According to r2SCAN+rVV10 with HSE06 band edges, P-3m1 ZrS2(0001) on Pmn21 AgCd2GaS4(110) has a valence offset (film less substrate) of -0.495 eV and a conduction offset (film less substrate) of -1.05 eV.
At the r2SCAN+rVV10 level, the aluminum phosphide (100)/aluminum niobate (001) interface shows a work of separation of 0.876 J/m², a shortest distance across of 1.83 Å and an interface dipole of 1.85 eV.
According to r2SCAN with HSE06 band edges, Hf3Si2 deposited on cadmium selenide (0001) (remark: this method failed a lab check: a barrier's change between two contacts on one III–V crystal; this method failed a lab check: a barrier's change between two nitrides or other such compounds on Si or Ge) has an electron barrier of -0.516 eV and a hole barrier of 1.93 eV.
At the r2SCAN+rVV10 with HSE06 band edges level, P63mc ZnO(11-20) on P-4m2 AlGaAs2(112) [zincblende (110)] shows a valence offset (film less substrate) of -1.41 eV and a conduction offset (film less substrate) of -0.637 eV.
At the r2SCAN meta-GGA level, ordered Ba1.75Sr0.25PbTiO6 (space group R-3m, #166) shows a formation energy of -2.64 eV per atom.
According to a dielectric-dependent hybrid with spin–orbit coupling, the K0.5Ag0.5NbO3–potassium niobate heterointerface (substrate: K0.5Ag0.5NbO3(001)) has a hole barrier from the first layer into the second of 0.275 eV, a computed first layer's gap of 2.73 eV and a computed second layer's gap of 2.93 eV.
According to r2SCAN+rVV10, Pna21 LiB3O5(100) on I-42d CuGaS2(110) has a work of separation of 0.589 J/m², a shortest distance across of 1.90 Å and an interface dipole of -1.37 eV.
Measurements on TiSi2 on Si find a Schottky barrier for electrons of 0.6 eV ((100) face, n-type Si, I-V) and a Schottky barrier for holes of 0.52 eV (single crystal, p-type, I-V). According to r2SCAN with HSE06 band edges, titanium disilicide deposited on silicon(111) has an electron barrier of 0.455 eV and a hole barrier of 0.664 eV.
At the r2SCAN meta-GGA level, an a-Mg0.5Si0.5O1.09N0.27/4H-SiC stack (remark: a learned potential made the glass) shows an insulator density of 2.67 g/cm³ and an insulator's optical permittivity of 2.71.
According to r2SCAN+rVV10, P-6m2 WC(10-11) on P-3m1 MgO2H2(0001) has a shortest distance across of 1.97 Å and an interface dipole of 3.43 eV.
At the r2SCAN+rVV10 with HSE06 band edges level, molybdenum trioxide (100) with a hexaindium heptasulfide (001) overlayer shows a valence offset (film less substrate) of 2.82 eV and a conduction offset (film less substrate) of 0.327 eV.
According to r2SCAN+rVV10 with HSE06 band edges, Fm-3m CsF(100) on P3121 BeF2(10-11) has a valence offset (film less substrate) of 4.29 eV and a conduction offset (film less substrate) of 0.575 eV.
At the r2SCAN meta-GGA level, Sc5Cu2Bi (space group P4/mmm, #123) shows a volume of 20.6 Å³ per atom.
According to r2SCAN+rVV10 with HSE06 band edges, hexagonal silicon nitride (10-10) with a Mg2NF(101) overlayer has a valence offset (film less substrate) of 1.18 eV and a conduction offset (film less substrate) of -0.936 eV.
At the HSE06 with spin–orbit coupling level, the AlGaN (62.5% Al)–InAlN (25% In) heterointerface (substrate: GaN(0001)) (remark: this method failed a lab check: barrier for holes) shows a hole barrier from the first layer into the second of -0.121 eV.
According to r2SCAN+rVV10, the indium(101)/gallium antimonide (111)B interface, fit 2 has a shortest distance across of 2.71 Å and an interface dipole of -0.586 eV.
At the r2SCAN with hybrid band edges level, an a-La0.5Y0.5O0.91N0.39/4H-SiC stack (remark: a learned potential made the glass) shows a hole barrier of 0.100 eV.
At the r2SCAN with hybrid band edges level, an a-Ta0.6Ge0.4O2.3/4H-SiC stack (remark: a learned potential made the glass) shows a hole barrier of 2.49 eV.
According to r2SCAN+rVV10, a WSSe/molybdenum disulfide van der Waals heterostructure has a binding energy of 17.9 meV/Å², a spacing of 3.50 Å and an interface dipole of -0.0769 eV.
At the r2SCAN+rVV10 level, the TaIr3(110)/rhombohedral lanthanum aluminate (10-14) interface shows a shortest distance across of 1.93 Å and an interface dipole of 0.250 eV.
At the r2SCAN meta-GGA level, RbC9 (space group Cmme, #67) shows a volume of 12.9 Å³ per atom.
At the DFT (PBEsol) level, MgNb2O4 (space group Pbcm) shows a density of 5.88 g/cm³ and an energy above competing phases of -48 meV/atom.
At the r2SCAN+rVV10 level, the hexagonal cobalt(0001)/chromium antimonide (0001) interface shows a work of separation of 2.54 J/m², a shortest distance across of 2.52 Å and a contact potential of 1.77 eV.
At the r2SCAN+rVV10 level, the strontium titanate (100)/zinc diarsenide (100) interface shows a work of separation of 0.627 J/m², a shortest distance across of 2.01 Å and an interface dipole of -0.420 eV.
At the r2SCAN+rVV10 level, F-43m AlSb(110) on Fd-3m ZnGa2O4(110) shows a work of separation of 1.54 J/m², a shortest distance across of 1.80 Å and an interface dipole of -0.0585 eV.
At the r2SCAN+rVV10 level, the calcium sulfate (001)/aluminum nitride (10-10) interface shows a work of separation of 0.779 J/m², a shortest distance across of 1.89 Å and an interface dipole of -0.598 eV.
At the r2SCAN+rVV10 level, the LaRu2(100)/lithium chloride (100) interface shows a shortest distance across of 2.64 Å and an interface dipole of -0.534 eV.
According to r2SCAN+rVV10 with HSE06 band edges, P-3m1 Co2AlSi2(0001) on Fm-3m CaO(100), fit 2 (remark: this method failed a lab check: a barrier's change between two metals on one substrate) has an electron barrier of 1.59 eV and a hole barrier of 3.72 eV.
At the r2SCAN+rVV10 with HSE06 band edges level, yttrium platinum antimonide (110) with an YNiBi(110) overlayer shows a valence offset (film less substrate) of -0.303 eV and a conduction offset (film less substrate) of -0.726 eV.
According to r2SCAN+rVV10, the cubic tantalum nitride (100)/calcium zirconate (100) interface (remark: this method failed a lab check: work of separation) has a work of separation of 2.38 J/m².
At the r2SCAN+rVV10 with HSE06 band edges level, a phosphorene/In2Se3-tet van der Waals heterostructure (remark: this method failed a lab check: barrier for holes) shows a hole barrier from the lower sheet into the upper of -0.114 eV.
According to r2SCAN+rVV10, the lead(111)/strontium sulfide (100) interface has a shortest distance across of 3.07 Å and an interface dipole of 0.961 eV.